Simulation summary

A substitutional Cu impurity in Si (elemental silicon) (charge +1, spin 1, about C3v symmetry, nucleus: Si with 4 Si at 2.35 to 2.36 Å, 3.85 Å from the atom with the most spin, mean of 6 alike) was studied in r²SCAN on HSE06 geometries (remark: the ground state is unsure; the isotropic part lacks core polarization), where its isotropic part of the ²⁹Si hyperfine tensor equals -5.25 MHz and its anisotropic ²⁹Si hyperfine constant b (A∥ = a + 2b) equals -2.11 MHz.